With rev-vdW-DF2, we obtain for the (100) face of NbTaTi₂N₄ (I4/mmm) (10.8 Å thin film) a density of states within about 0.2 eV of the Fermi level of 0.451 states/eV per atom.
With r²SCAN-L, we obtain for an isolated sheet of MoWSe₂Te₂ (Cm) (2 layers thick) a mean electron mass of 0.55 m_e.
Calculations on PdAg2GaF6 (P-1) with HSE06 hybrid DFT yield a density of states within about 0.2 eV of the Fermi level of 0.367 states/eV per atom.
Calculations on a neutral Rh vacancy in NiRhF6 (R-3) (32-atom cell) with PBEsol+SOC (remark: doubtful: the moment doesn't fit the electron count, so bands are partly filled on this k-mesh) yield a net spin moment of the cell of 8.265 μB, a largest spin moment on one atom of 1.693 μB and a largest orbital moment on one atom, in size of 0.132 μB.
With r²SCAN+D3(BJ)-ATM+SOC, we obtain for a neutral missing W atom (next to 3 C and 3 N) in WTiCN (P3) (36-atom supercell) (remark: doubtful: the cells may differ in a second way, such as a distortion that only some of them made, so their differences needn't come from the stated change) a density of states within about 0.4 eV of the Fermi level of 0.374 states/eV per atom.
With r²SCAN+SOC, we obtain for a sheet of Ge2SbSe3 (P21/m) (2 layers) a density of states within about 0.2 eV of the Fermi level of 0.197 states/eV per atom.
Calculations on Ag₅NiIr (Cm) with MACE-MPA-0 (machine-learned potential) yield a volume of 16.3 Å³/atom.
With r2SCAN meta-GGA, we obtain for Na₅RbAs₂ (P3m1) an onset of strong absorption (10 per μm) of 1.801 eV, a reflectance at 589 nm of 29.65 %, a refractive index at 589 nm of 3.173, a refractive index at 193 nm of 0.757 and an extinction coefficient at 193 nm of 1.382.